Calculated properties

[DFT-LDA] InGaAl2P4 [Pm], 2 + 2 superlattice: calculated band gap = 1.17 eV